Calculated properties

When interstitial Al in 2H-MoTe2 [P63/mmc] is calculated with DFT-HSE06 (remark: this charge state isn't settled), the r_min(Al–Mo), charge state q = 0 is 2.40 angstrom and the r_min(Al–Mo), charge state q = -1 is 2.40 angstrom.